First-principles data

Ba3 Hf2 O7 (#139) / r2SCAN / enthalpy of formation -3.52 eV/atom
Pd5Ag2Si3 (Pmc21) / r2SCAN / enthalpy of formation -0.48 eV/atom